formula & symmetry & functional & result \\
\hline
CdCuS3Sc & R3m & r2SCAN & high-frequency dielectric constant ε_∞ (r2SCAN) 7.78 \\
Mn2FeRh4Sn & Pmmn & r2SCAN & K_0 192 GPa \\
Pd2Pt2Cu & R-3m & r2SCAN & volume 14.5 Å³ per atom \\
Br4CdPb & P2/c & r²SCAN+rVV10 & K_0 18 GPa \\
AlCd2CuTe4 & I-4 & r²SCAN+rVV10 & shear elastic modulus 19 GPa; E-modulus 51 GPa \\
Mo2O11Sb2 & P-1 & r2SCAN & K_0 82 GPa \\
K3Au & Cmcm & r²SCAN+rVV10 & E_f -0.12 eV per atom \\
C4KTe4Zr6 & P2/m & r²SCAN+rVV10 & E_f -0.99 eV per atom \\